We ran transition-state theory on optB88-vdW//r²SCAN+rVV10 on bis(ethylcyclopentadienyl)ruthenium adsorbed on a full inhibitor layer of trimethoxy(phenyl)silane (bound by SiPh(OMe)3 + H* → SiC8H11O2* + CH4O; 2.1 per nm²), less one molecule per cell, on a-SiO2 with an OH site density of 4.1 sites/nm² (1.45 nm² cell) (remark: not checked against measurements; one patch of a glass that a learned potential made; the reference layer relaxed to a lower form; the slab has a lower form; with estimated vibrations) and found that its Arrhenius desorption activation energy of the intact molecule at 250 °C is 1.16 eV, its log10 of the rate constant for non-dissociative desorption in s⁻¹ at 150 °C is 4.4, its log10 of the rate constant for non-dissociative desorption in s⁻¹ at 250 °C is 7.1 and its log10 of the rate constant for non-dissociative desorption in s⁻¹ at 350 °C is 8.8.

When dicarbonyl(cyclopentadienyl)(ethyl)ruthenium adsorbed on a full inhibitor layer of bis(dimethylamino)dimethylsilane (bound by SiMe2(NMe2)2 → SiC6H17N2* + ½ H2; 1.9 per nm²), less one molecule per cell, on Ru(0001) (clean surface) (1.57 nm² cell) is calculated with transition-state theory on rev-vdW-DF2//r²SCAN+rVV10 (remark: not checked against measurements; with estimated vibrations), the Arrhenius desorption activation energy of the intact molecule at 250 °C is 2.05 eV, the log10 of the rate constant for non-dissociative desorption in s⁻¹ at 150 °C is -4.5, the log10 of the rate constant for non-dissociative desorption in s⁻¹ at 250 °C is 0.2 and the log10 of the rate constant for non-dissociative desorption in s⁻¹ at 350 °C is 3.3.

We ran transition-state theory on ωB97M-V//r²SCAN+rVV10 on H2 adsorbed on a full inhibitor layer of acetic acid (bound by AcOH + OH* → C2H3O2* + H2O; 3.9 per nm²) on a-Ta2O5 with an OH site density of 4.7 sites/nm² (1.27 nm² cell) (remark: r2SCAN+rVV10 missed its lab check on layers' densities and losses; one patch of a glass that a learned potential made; the reference surface relaxed to a lower form; the slab has a lower form) and found that its Arrhenius desorption activation energy of the intact molecule at 250 °C is 0.01 eV, its log10 of the rate constant for non-dissociative desorption in s⁻¹ at 150 °C is 12.7, its log10 of the rate constant for non-dissociative desorption in s⁻¹ at 250 °C is 12.7, its log10 of the rate constant for non-dissociative desorption in s⁻¹ at 350 °C is 12.7 and its log10 of the rate constant for non-dissociative desorption in s⁻¹ at 450 °C is 12.7.

When butanal adsorbed on bare W(110) (1.13 nm² cell) is calculated with transition-state theory on r²SCAN+rVV10, the Arrhenius desorption activation energy of the intact molecule at 250 °C is 2.74 eV, the log10 of the pre-exponential factor for molecular desorption in s⁻¹ at 250 °C is 18.8, the log10 of the rate constant for non-dissociative desorption in s⁻¹ at 150 °C is -13.9, the log10 of the rate constant for non-dissociative desorption in s⁻¹ at 250 °C is -7.7, the log10 of the rate constant for non-dissociative desorption in s⁻¹ at 350 °C is -3.4 and the log10 of the rate constant for non-dissociative desorption in s⁻¹ at 450 °C is -0.4.